- triclinic ordered Sn₀.₃₇₅Si₀.₆₂₅ [P1], neutral Si on the Sn site (next to 2 Si and 2 Sn), 32-atom cell, Si-rich: DFT (PBE) (remark: doubtful: it includes the strain energy of another functional's geometry) ΔEf -0.1 eV
- rhombohedral ordered Na₀.₅Li₀.₅Ta₀.₅Nb₀.₅O₃ [R3]: DFT (PBE) theoretical VBM–CBM gap 3.2 eV
- InAlN2 [P3m1], neutral In-on-Al antisite, 36-atom cell, from the pure elements: MACE-MPA-0 (machine-learned potential) ΔEf 2.6 eV
- Ti2Al2CN [Imm2], (010) surface, 8.3 Å film: DFT (PBEsol) electronic DOS in a window of about ±0.2 eV centered on the Fermi energy 0.410 states/eV per atom
- trigonal ordered W₀.₅Mo₀.₅Se₂ [P-3m1], neutral vacant W site, 36-atom cell, from the pure elements: PET-OMat-S+D3(BJ) (machine-learned potential) ΔEf 4.3 eV
- hexagonal Ag₃Au [P6₃/mmc]: DFT (PBEsol) (remark: doubtful) electronic DOS in a window of about ±0.4 eV centered on the Fermi energy 0.234 states/eV per atom
- orthorhombic ordered W₀.₅Mo₀.₅Si₂ [Cmme], (110)-oriented surface, 3.9 Å film: rev-vdW-DF2 E_vac − EF 5.1 eV
- cubic ordered Zn₀.₂₅Cd₀.₇₅Se [P-43m]: DFT (PBE) highest Γ-point phonon frequency of the simulation cell 181.3 cm-1, excess enthalpy over a mechanical mixture of F-43m CdSe and F-43m ZnSe 8.441 meV atom⁻¹
- tetragonal SiS₂ [P4₂/nmc], 2D form, 3 layers: RPBE+D3 hole effective mass (harmonic mean over directions) 0.647 m₀
- monoclinic AlGa₂As₃ [Pm]: PET-OMat-S (machine-learned potential) formation enthalpy -0.4 eV/atom
- NiAs-type VP: WC electronic DOS in a window of about ±0.4 eV centered on the Fermi energy 0.622 states/eV per atom
- orthorhombic ordered W₀.₇₅Mo₀.₂₅Se₂ [Pmm2], neutral vacant W site (site 3 of 3), 24-atom cell: PBE+D3(BJ) mean radial displacement of the defect's first coordination shell (positive outward) -0.068 Å, maximum atomic displacement in the host lattice 0.083 Å